DFT results

B₆Mn₂Ti (R3̄m, no. 166) by revPBE (remark: doubtful: it includes the strain energy of another functional's geometry) => E_mix (ref. MnB₂ and TiB₂, both P6/mmm) 43.63 meV per atom